formula, system, functional, remark, "removal energy (at the easiest site found, with any ligands taken from the surface) [eV]"
"diamond(100) slab with Cl surface coverage of 15.8 atoms per square nanometre, built from the bare (2×1) surface with symmetric dimers", "removal of one surface atom as CCl2(g), 1.01 nm² supercell", HSE06//r²SCAN+rVV10, "not checked against measurements; a rebuilt layer, which a real surface needn't reach; an upper bound; r2SCAN+rVV10's magnetism here may be an artefact", 5.96
"a-TiO2(001) (a = anatase), initially bare, with 10.9 O per nm² each replaced by 2 F", "removal of one surface atom as TiF4(g), 1.28 nm² supercell", HSE06//r²SCAN+rVV10, "not checked against measurements; a rebuilt layer, which a real surface needn't reach; an upper bound; the starting surface has a lower form", 0.60
"tetragonal SrTiO3(001) with TiO2 termination, initially bare, after uptake of 5.0 HCl/nm²", "removal of one surface atom as TiCl4(g), 1.21 nm² supercell", HSE06//r²SCAN+rVV10, "not checked against measurements; a rebuilt layer, which a real surface needn't reach; an upper bound", 4.44
"Mo(100) surface carrying 7.6 adsorbed bromine atoms per nm², with no termination before adsorption", "removal of one surface atom as Mo(g), 0.79 nm² supercell", rev-vdW-DF2//r²SCAN+rVV10, not checked against measurements; an upper bound; r2SCAN+rVV10's magnetism here may be an artefact, 7.24
initially bare Cu2O(111) surface at HBr coverage of 4.8 nm⁻², "removal of one surface atom as CuBr(g), 1.24 nm² supercell", r²SCAN+rVV10, "not checked against measurements; a rebuilt layer, which a real surface needn't reach; an upper bound", 3.13
initially bare NbN(100) with 5.2 N per nm² removed and 3 F put in place of each, "removal of one surface atom as NbF5(g), 0.78 nm² supercell", r²SCAN+rVV10, "not checked against measurements; a rebuilt layer, which a real surface needn't reach; an upper bound; the slab may be too thin", 3.96
"S-covered Ge(100) at 12.5 S atoms/nm², starting from the clean p(2×2) buckled-dimer surface", "removal of one surface atom as Ge(g), 1.28 nm² supercell", rev-vdW-DF2//r²SCAN+rVV10, "not checked against measurements; a rebuilt layer, which a real surface needn't reach; an upper bound", 4.79
initially bare ZrN(100) with 4.8 N per nm² removed and 3 Cl put in place of each, "removal of one surface atom as ZrCl(g), 0.84 nm² supercell", rev-vdW-DF2//r²SCAN+rVV10, "not checked against measurements; a rebuilt layer, which a real surface needn't reach; an upper bound", 6.70
"F-covered 4H-SiC(11-20) (bare starting surface, 22.4 F nm⁻²)", "removal of one surface atom as CF4(g), 1.07 nm² supercell", HSE06//r²SCAN+rVV10, "not checked against measurements; a rebuilt layer, which a real surface needn't reach; an upper bound", 7.79
"initially bare Si(111), with adatoms and rest atoms (2×2), after adsorbing 10.4 F per nm²", "removal of one surface atom as SiF4(g), 1.53 nm² cell", r²SCAN+rVV10, "not checked against measurements; a rebuilt layer, which a real surface needn't reach; an upper bound", 1.93
"Cl-adsorbed GaAs(110) (θ = 11.8 Cl/nm², initially adsorbate-free surface)", "removal of one surface atom as AsCl3(g), 1.35 nm² supercell", HSE06//r²SCAN+rVV10, "not checked against measurements; a rebuilt layer, which a real surface needn't reach; an upper bound", 1.76
"Ir(111) surface carrying 15.7 adsorbed oxygen atoms per nm², with no termination before adsorption", "removal of one surface atom as IrO2(g), 0.76 nm² supercell", RPBE//r²SCAN+rVV10, "not checked against measurements; a rebuilt layer, which a real surface needn't reach; an upper bound", 2.06
"Ru(10-10) surface carrying 8.7 adsorbed sulfur atoms per nm², with no termination before adsorption", "removal of one surface atom as Ru(g), 0.92 nm² supercell", rev-vdW-DF2//r²SCAN+rVV10, not checked against measurements; an upper bound; r2SCAN+rVV10's magnetism here may be an artefact, 9.20
"β-Si3N4(10-10) with 4.5 NH2 and 4.5 NH per nm², after adsorbing 6.0 HCl per nm²", "removal of one surface atom as SiCl4(g), 1.32 nm² supercell", HSE06//r²SCAN+rVV10, not checked against measurements; an upper bound, 2.54
rearranged amorphous SiO2 with free OH groups after adsorption of 4.1 HCl/nm², "removal of one surface atom as H2O(g), 1.45 nm² supercell", r²SCAN+rVV10, "not checked against measurements; a rebuilt layer, which a real surface needn't reach; an upper bound; one patch of a glass that a learned potential made", 0.56
"initially bare α-Al2O3(0001), after replacing 2.9 O per nm² by 2 Br each", "removal of one surface atom as AlBr3(g), 1.37 nm² cell", RPBE//r²SCAN+rVV10, "not checked against measurements; a rebuilt layer, which a real surface needn't reach; an upper bound", 3.22